Calculated properties

Compound; Space group; Functional; Result
tetragonal USbTe; P4/nmm; r2SCAN+rVV10; bulk modulus B 66 GPa
tetragonal CoPd5As; P4/mmm; r²SCAN; "unscreened Drude plasma energy 4.66 eV; plasmonic figure of merit −ε′/ε″ at 633 nm 0.13; solar absorptivity of the opaque material 38 %; T_vis of a 10 nm film 18 %; width of the hyperbolic region 0.00 eV; average interband contribution to Im(ε) in the 800–2500 nm range 36"